DFT results

- bazirite (barium zirconium trisilicate), -3% (0001) biaxial strain: PBE lattice constant a 6.642 Å, lattice constant c 10.40 Å, density 3.817 g/cm³, mean distance to the nearest neighbour 1.741 Å, shortest distance from O to its first shell of neighbours 1.624 Å, longest distance from O to its first shell of neighbours 1.648 Å [expt.: unstrained BaZrSi3O9 (bazirite, P-6c2): a = 6.755, c = 9.98 Å (synthetic), density 3.82 g/cm³ (natural mineral)]